First-principles data

Compound	Symmetry	Case	measured	Method	Result
WO3	Pm-3m	-0.8% uniaxial strain along [001]	unstrained WO3 (monoclinic, P21/c): density 7.2 g/cm³	LDA	density 7.143 g/cm^3; average nearest-neighbor distance 1.886 Å; shortest W–X distance (X in the first shell) 1.878 Å; first-shell W bond distance (max.) 1.894 Å; average strain perpendicular to the loading direction 0.053 %
InGaSbP	R3m, no. 160	-	-	PBEsol	density 5.172 g/cm^3; average nearest-neighbor distance 2.522 Å; length of lattice vector a 4.249 Å; c-axis length 83.12 Å; average P-site bond length (4 nearest neighbors) 2.522 Å
Y3Al2InN6	P31m	-	-	PBEsol	density 4.862 g/cm^3; average nearest-neighbor distance 2.021 Å; length of lattice vector a 6.137 Å; c-axis length 5.440 Å; average Y-site bond length (4 nearest neighbors) 2.200 Å
Ni2InSn	P4mm, no. 99	pressurized to 4 GPa	-	PBEsol	density 9.390 g/cm^3; average nearest-neighbor distance 2.502 Å; average Sn-site bond length (6 nearest neighbors) 2.613 Å